1. Ta3VCo2 (Fmm2), +1.5% uniaxial strain along [001], other dimensions held: HSE06 hybrid DFT theoretical energy gap 0.0 eV